Computed values

When the reaction O-H* + MoO2(acac)2 → O-MoO2(acac)* + Hacac (MoO2(acac)2 = bis(acetylacetonato)dioxomolybdenum) at a full inhibitor layer of acetylacetone (enol) (bound by Hacac + OH* → C5H7O2* + H2O; 3.6 per nm²), less one molecule per cell, on a-Al2O3 with an OH site density of 7.2 sites/nm² (1.11 nm² surface unit cell) is calculated with HSE06-D3(BJ)//r2SCAN+rVV10 (remark: not checked against measurements; one patch of a glass that a learned potential made; the inhibitors move aside, over an unknown barrier; the slab has a lower form), the reaction energy (from the separated reactants to the adsorbed products) is -0.44 eV and the reaction energy (from the separated reactants to the separated products) is -0.22 eV.
We ran rev-vdW-DF2//r2SCAN+rVV10 on HfCl4 adsorbed on a full inhibitor layer of benzoic acid (bound by PhCOOH → C7H5O2* + ½ H2; 2.0 per nm²) on bare W(110) surface (1.48 nm² surface unit cell) (remark: not checked against measurements; the inhibitors move aside, over an unknown barrier) and found that its molecular adsorption energy (negative if bound) is -0.68 eV.
When the reaction Mo(CO)6 → Mo(CO)5* + CO at a full inhibitor layer of (dimethylamino)dimethyl(octyl)silane (bound by SiMe2(nOct)(NMe2) + H* → SiC10H23* + C2H7N; 2.8 per nm²) on amorphous SiO2 with 4.1 OH per nm² (1.45 nm² cell, gas at 10 Pa) is calculated with transition-state theory on ωB97M-V//r2SCAN+rVV10 (remark: not checked against measurements; a higher saddle may lie on the way; an unconfirmed saddle; one patch of a glass that a learned potential made; the slab has a lower form; with estimated vibrations), the Arrhenius activation energy of the reaction from the adsorbed state (250 °C) is 2.59 eV, the log10 of the rate constant of the reaction from the adsorbed state in s⁻¹ (250 °C) is -12.8, the log10 of the reverse rate constant in s⁻¹ (250 °C) is 10.6 and the log10 of the reaction probability per collision (250 °C) is -22.3.
We ran transition-state theory on ωB97M-V//r2SCAN+rVV10 on the reaction O-H* + Zr(NMe2)4 → O-Zr(NMe2)3* + HNMe2 (Zr(NMe2)4 = tetrakis(dimethylamido)zirconium) at a full inhibitor layer of butanethiol (bound by BuSH + OH* → C4H9S* + H2O; 3.0 per nm²) on hydroxylated ZrO2(-111) in the monoclinic phase, with 4.5 bridging OH/nm² (10 Pa gas pressure, 1.33 nm² cell) (remark: not checked against measurements; an unconfirmed saddle; other bonds change too; the true top may be higher; with estimated vibrations) and found that its log10 of the reverse rate constant in s⁻¹ (250 °C) is 10.8 and its log10 of the reaction probability per collision (250 °C) is -1.2.
We ran transition-state theory on r2SCAN+rVV10 on the reaction Mo(CO)6 → MoC6O6(NH2)* (in which the surface's Si-N bond parts, with what it took from the surface in brackets) at a full inhibitor layer of octylphosphonic acid (bound by OctPO3H2 + NH2* → PC8H18O3* + NH3; 4.3 per nm²), less one molecule per cell, on NH2/NH-terminated amorphous Si3N4 (4.3 NH2/nm², 4.3 NH/nm²) (10 Pa gas pressure, 1.16 nm² cell) (remark: not checked against measurements; from a constrained structure, not a true saddle; its edge-sharing tetrahedra may be unusually reactive; one patch of a glass that a learned potential made; the reference layer relaxed to a lower form; the slab has a lower form; with estimated vibrations) and found that its log10 of the prefactor of the reaction from the adsorbed state in s⁻¹ (250 °C) is 12.2 and its log10 of the rate constant of the reaction from the adsorbed state in s⁻¹ (250 °C) is -29.6.
When the reaction C8H18O3P* → C8H17* + HO3P* at a full inhibitor layer of octylphosphonic acid (bound by OctPO3H2 → PC8H18O3* + ½ H2; 5.7 per nm²) on bare Ru(0001) surface (1.57 nm² surface unit cell) is calculated with r2SCAN+rVV10, the Bader charge of the reacting Ru atom at the transition state is 0.11 e, the Bader charge of the reacting C atom at the transition state is -0.14 e and the Bader charge of the reacting P atom at the transition state is 2.98 e.
We ran transition-state theory on rev-vdW-DF2//r2SCAN+rVV10 on the reaction RuO4 → RuO3* + O* on bare Cu(100) surface (10 Pa gas pressure, 1.01 nm² cell) (remark: this method missed its lab check on sticking probabilities; a higher saddle may lie on the way; the path was followed in a higher electronic state) and found that its log10 of the net rate per site in s⁻¹, ignoring competing reactions (150 °C) is 4.3, its log10 of the net rate per site in s⁻¹, ignoring competing reactions (250 °C) is 4.2, its log10 of the net rate per site in s⁻¹, ignoring competing reactions (350 °C) is 3.9 and its log10 of the net rate per site in s⁻¹, ignoring competing reactions (450 °C) is 3.5.
We ran transition-state theory on rev-vdW-DF2//r2SCAN+rVV10 on the reaction MoO2Cl2 → MoO2Cl* + Cl* at a full inhibitor layer of isopropanol (bound by iPrOH → C3H7O* + ½ H2; 5.0 per nm²) on clean TiN(100) (10 Pa gas pressure, 1.78 nm² cell) (remark: not checked against measurements; from a constrained structure, not a true saddle; its electronic state is in doubt; the adsorbed precursor is ionized, so this holds only at about one per cell; the top may be a constrained point on the way into the layer; with estimated vibrations) and found that its log10 of the rate constant of the reaction from the adsorbed state in s⁻¹ (400 °C) is 2.9.
We ran r2SCAN+rVV10 on bis(ethylbenzene)molybdenum adsorbed on chlorinated (-111) face of monoclinic-phase HfO2 with 2.3 singly coordinated and 6.9 bridging Cl ligands per nm² (1.31 nm² surface unit cell) (remark: not checked against measurements; an electron probably moves on adsorption; includes the strain of a crowded layer) and found that its molecular adsorption energy (negative if bound) is -0.95 eV.
When the initial uptake of (1-ethyl-1,4-cyclohexadiene)(ethylbenzene)ruthenium with no inhibitor on bare Ru(0001) versus bare amorphous HfO2 (precursor at 10 Pa) is calculated with transition-state theory on rev-vdW-DF2//r2SCAN+rVV10 (no better than guessing on published processes) (remark: this method missed its lab check on sticking probabilities; first steps on ideal surfaces, not a film's selectivity; one patch of a glass that a learned potential made; the limits are for a further step that takes 1 s or no time; this approach missed its lab check on selectivity; uptake on Ru(0001) may be too high; uptake on bare HfO2 is rough), the lower limit of log10 of the uptake rate on Ru(0001) over that on bare HfO2 (150 °C) is 0.0 and the upper limit of log10 of the uptake rate on Ru(0001) over that on bare HfO2 (150 °C) is 7.2.
When H2 adsorbed on AlN(0001), with NH2 on three in four of the top Al atoms and NH3 on the rest, carrying the product of N-H* + MoO2Br2 → N-MoO2Br* + HBr (1.00 nm² cell, gas at 10 Pa) is calculated with transition-state theory on ωB97M-V//r2SCAN+rVV10 (remark: not checked against measurements; the polar slab has an unscreened field; the precursor's own reaction is doubtful), the log10 of the equilibrium fractional coverage by the intact molecule, ignoring reactions (250 °C) is -7.4.
We ran transition-state theory on optB88-vdW//r2SCAN+rVV10 on MoCl5 adsorbed on a full inhibitor layer of (dimethylamino)dimethyl(3,3,3-trifluoropropyl)silane (bound by SiMe2(C2H4CF3)(NMe2) → SiC7H15NF3* + ½ H2; 2.0 per nm²), less one molecule per cell, on bare Mo(110) surface (1.54 nm² surface unit cell) (remark: not checked against measurements; its electronic state is in doubt; with estimated vibrations) and found that its Arrhenius activation energy of molecular desorption (400 °C) is 6.19 eV, its log10 of the rate constant of molecular desorption in s⁻¹ (250 °C) is -41.6, its log10 of the rate constant of molecular desorption in s⁻¹ (400 °C) is -28.3 and its log10 of the rate constant of molecular desorption in s⁻¹ (550 °C) is -19.9.
We ran transition-state theory on rev-vdW-DF2//r2SCAN+rVV10 on the reaction MoCl5 → MoCl4* + Cl* on Co(0001), with a full layer of H in fcc hollows (0.84 nm² cell, gas at 10 Pa) (remark: this method missed its lab check on sticking probabilities; a product has no bond to the surface, and might desorb; another reaction may be faster; the saddle may be that of another motion) and found that its log10 of the reverse rate constant in s⁻¹ (250 °C) is 11.4.
We ran HSE06-D3(BJ)//r2SCAN+rVV10 on the reaction Ru(dmbd)(CO)3 → Ru(dmbd)(CO)2* + CO (Ru(dmbd)(CO)3 = tricarbonyl(2,3-dimethylbutadiene)ruthenium) on rutile SnO2(110) terminated by 4.7 terminal and 4.7 bridging OH groups per nm² (1.29 nm² surface unit cell) (remark: r2SCAN+rVV10 missed its lab check on barriers; sensitive to the slab's thickness) and found that its activation barrier (from the adsorbed state) is 1.61 eV and its transition-state energy (relative to the separated reactants) is 0.90 eV.
We ran transition-state theory on r2SCAN+rVV10 on the reaction Ge-H* + MoO2Cl2 → Ge-Cl* + MoHO2Cl on Ge(100)-(2×1) with two H per dimer, one on each dimer atom (10 Pa gas pressure, 1.28 nm² cell) (remark: this method missed its lab check on sticking probabilities) and found that its log10 of the net rate per site in s⁻¹, ignoring competing reactions (150 °C) is -6.0, its log10 of the net rate per site in s⁻¹, ignoring competing reactions (250 °C) is -4.9, its log10 of the net rate per site in s⁻¹, ignoring competing reactions (350 °C) is -4.2 and its log10 of the net rate per site in s⁻¹, ignoring competing reactions (450 °C) is -3.6.
We ran transition-state theory on rev-vdW-DF2//r2SCAN+rVV10 on the reaction C4H9S* → C4H8 + SH* at a full inhibitor layer of butanethiol (bound by BuSH → C4H9S* + ½ H2; 5.4 per nm²) on bare Pt(111) surface (1.67 nm² surface unit cell) (remark: r2SCAN+rVV10 missed its lab check on layers' densities and losses; a higher saddle may lie on the way; the loss may only thin the layer; the reference surface relaxed to a lower form; with estimated vibrations) and found that its log10 of the net rate per site in s⁻¹, ignoring competing reactions (150 °C) is -5.3, its log10 of the net rate per site in s⁻¹, ignoring competing reactions (250 °C) is -1.9, its log10 of the net rate per site in s⁻¹, ignoring competing reactions (350 °C) is 0.5 and its log10 of the net rate per site in s⁻¹, ignoring competing reactions (450 °C) is 2.2.
We ran optB88-vdW//r2SCAN+rVV10 on tricarbonyl(2,3-dimethylbutadiene)ruthenium adsorbed on (0001) facet of hexagonal La2O3 bearing 10.0 hydroxyl (OH) groups per square nanometer (1.20 nm² surface unit cell) (remark: not checked against measurements; the slab has a lower form; the surface has many forms, and lower ones may exist) and found that its molecular adsorption energy (negative if bound) is -0.90 eV.
We ran transition-state theory on rev-vdW-DF2//r2SCAN+rVV10 on the reaction Si-H* + RuCp2 → Si-Ru(C5H5)* + CpH (RuCp2 = bis(cyclopentadienyl)ruthenium) on Si(110):H with one Si–H bond per top-layer atom (10 Pa gas pressure, 1.25 nm² cell) (remark: this method missed its lab check on sticking probabilities; other bonds change too) and found that its log10 of the net rate per site in s⁻¹, ignoring competing reactions (150 °C) is -21.6, its log10 of the net rate per site in s⁻¹, ignoring competing reactions (250 °C) is -17.3, its log10 of the net rate per site in s⁻¹, ignoring competing reactions (350 °C) is -14.3 and its log10 of the net rate per site in s⁻¹, ignoring competing reactions (450 °C) is -12.1.
When the reaction O-H* + Hf(MeCp)2Me(OMe) → O-Hf(MeCp)2Me* + MeOH (Hf(MeCp)2Me(OMe) = methoxo(methyl)bis(methylcyclopentadienyl)hafnium) on (0001) face of 4H-SiC with a single OH on every outermost silicon (0.98 nm² surface unit cell) is calculated with ωB97M-V//r2SCAN+rVV10 (remark: r2SCAN+rVV10 missed its lab check on barriers; on the hexagonally stacked one of this polytype's two terraces), the activation barrier (from the adsorbed state) is 1.55 eV and the transition-state energy (relative to the separated reactants) is 0.61 eV.
When the reaction Hf(NMe2)4 → Hf(NMe2)3* + NMe2* (with further changes of bonds; Hf(NMe2)4 = tetrakis(dimethylamido)hafnium) on bare NiSi(010), in the setting Pnma, whose b is the shortest axis (1.13 nm² cell, gas at 10 Pa) is calculated with transition-state theory on r2SCAN+rVV10 (remark: this method missed its lab check on sticking probabilities; a lower path may exist; crowded by its periodic images; other bonds change too; the product can fall back, so it assumes a further step that takes 1 s; the slab has a lower form), the log10 of the net rate per site in s⁻¹, ignoring competing reactions (150 °C) is 1.7, the log10 of the net rate per site in s⁻¹, ignoring competing reactions (250 °C) is 3.5, the log10 of the net rate per site in s⁻¹, ignoring competing reactions (350 °C) is 3.2 and the log10 of the net rate per site in s⁻¹, ignoring competing reactions (450 °C) is 2.8.
When the reaction [C2H5O]* + Hf(NMe2)4 → NMe2* + [C2H5O]Hf(NMe2)3 (Hf(NMe2)4 = tetrakis(dimethylamido)hafnium) at a full inhibitor layer of ethanol (bound by EtOH + OH* → C2H5O* + H2O; 5.7 per nm²), less one molecule per cell, on native oxide of Co metal (wurtzite CoO(0001) model, 5.7 bridging OH groups per nm²) (10 Pa gas pressure, 1.40 nm² cell) is calculated with transition-state theory on HSE06-D3(BJ)//r2SCAN+rVV10 (remark: not checked against measurements; from a constrained structure, not a true saddle; with estimated vibrations), the Arrhenius activation energy of the reaction from the adsorbed state (250 °C) is 1.15 eV, the log10 of the rate constant of the reaction from the adsorbed state in s⁻¹ (250 °C) is -1.2 and the log10 of the reaction probability per collision (250 °C) is -14.4.
We ran rev-vdW-DF2//r2SCAN+rVV10 on the reaction Mo(CO)6 → Mo(CO)5* + CO* on unpassivated (111)-oriented CoSi2 with a terminal Si-Co-Si trilayer (1.10 nm² surface unit cell) (remark: r2SCAN+rVV10 missed its lab check on barriers; a higher saddle may lie on the way; a lower, reacted state exists; includes a rearrangement of the surface; other bonds change too; the adsorbed molecule has a nearly broken bond) and found that its activation barrier (from the adsorbed state) is 0.15 eV.
We ran HSE06-D3(BJ)//r2SCAN+rVV10 on H2 adsorbed on amorphous TiO2 surface model with OH at 4.1 nm⁻² and a bound Mo(C6H6) species produced from Mo(C6H6)2 with loss of C6H6 (1.46 nm² surface unit cell) (remark: not checked against measurements; one patch of a glass that a learned potential made; the precursor's own reaction is doubtful) and found that its molecular adsorption energy (negative if bound) is -0.29 eV.
We ran rev-vdW-DF2//r2SCAN+rVV10 on the reaction O-H* + HfCp(NMe2)3 → O-Hf(C5H5)(NMe2)2* + HNMe2 (HfCp(NMe2)3 = (cyclopentadienyl)tris(dimethylamido)hafnium) on a-InGaZnO4 with an OH site density of 6.9 sites/nm² (1.16 nm² surface unit cell) (remark: not checked against measurements; one patch of a glass that a learned potential made; the slab has a lower form) and found that its reaction energy (from the separated reactants to the adsorbed products) is -1.99 eV, its reaction energy (from the separated reactants to the separated products) is -1.50 eV and its desorption energy of the gaseous product is 0.49 eV.